Computed values

PET-OMat-S (machine-learned potential) predicts that a neutral H interstitial in GaAlN2 (P3m1) (36-atom cell, from the pure elements) has a formation energy E_f of 1.8 eV.
PBEsol predicts that a neutral Si vacancy (6-fold site) in Ge3Si3N8 (Imm2) (28-atom cell, from the pure elements) (remark: doubtful: it includes the strain energy of another functional's geometry) has a formation energy E_f of 8.5 eV.
PW91 gives a neutral Se vacancy (next to 2 Sn and 1 Zr) in a sheet of ZrSnSe4 (36-atom cell, from the pure elements) (remark: doubtful: it includes the strain energy of another functional's geometry) a formation energy E_f of 0.6 eV.
revTPSS predicts that a V(F)⁰ center in InF₃ (R-3c) (32-atom cell, In-rich) (remark: doubtful: it includes the strain energy of another functional's geometry) has a formation energy E_f of 1.5 eV.
SevenNet-l3i5 (machine-learned potential) gives a Teᵢ⁰ center in GeBi₃SbTe₇ (P3m1) (36-atom cell, from the pure elements) (remark: doubtful: it includes the strain energy of another functional's geometry) a formation energy E_f of 1.7 eV.
BLYP gives a neutral Nb vacancy in NbWO4 (P-6m2) (24-atom cell, from the pure elements) (remark: doubtful: it includes the strain energy of another functional's geometry) a formation energy E_f of 2.0 eV.
PBEsol gives a V(Cl)⁰ center in La₅Pb₃Cl (P6₃/mcm) (36-atom cell, from the pure elements) a formation energy E_f of 4.1 eV.
optB86b-vdW predicts that a Fᵢ⁰ center in Ge₃N₄ (I-43d) (28-atom cell, N-rich) (remark: doubtful: it includes the strain energy of another functional's geometry) has a formation energy E_f of 0.6 eV.